Simulation summary

Compound & Symmetry & Method & Remark & E$_{mix}$ (ref. Tl$_{2}$SiSe$_{3}$ and Rb$_{2}$SiSe$_{3}$, both P$\bar{1}$) [meV/atom] \\
\hline
Rb$_{3}$TlSi$_{2}$Se$_{6}$ & P1 & HSE06 & doubtful: it includes the strain energy of another functional's geometry & -6.928 \\